DFT results

We ran BLYP on Ti2NbRu3 (P4/mmm) (remark: doubtful: it includes the strain energy of another functional's geometry) and found that its E_form is -0.5 eV/atom.

We ran LDA on A15 V3Pb (Pm-3n) (remark: doubtful: it includes the strain energy of another functional's geometry) and found that its E_form is 0.2 eV/atom.